First-principles data

formula & symmetry & functional & remark & formation energy [eV per atom] \\
\hline
CuAuC8N6 & Cm & PET-OMAD-S+D3(BJ) (machine-learned potential) & doubtful: it relaxed to a cell whose proportions differ from the given one's by over 8% & 0.56 \\
NaAg3ZrSe4 & P-43m & PET-OMAD-S (machine-learned potential) & - & -0.67 \\
Sc3Cu2Sn3 & P-62m & HSE & doubtful: it includes the strain energy of another functional's geometry & -0.50 \\
Sr2CrTaO6 & I4/m & WC & not the ground state; doubtful: it includes the strain energy of another functional's geometry & -2.89 \\
ordered Hg0.5Cd0.5S0.75Te0.25 & R3m & vdW-DF3-opt2 & - & -0.38 \\
NbTiGe & P-62m & MACE-MPA-0 (machine-learned potential) & - & -0.59 \\
Ga4GeP2Se & I-42m & r²SCAN & - & -0.43 \\
LaAu2Si2 & I4/mmm & PET-MAD-S 1.6 (machine-learned potential) & - & -0.70 \\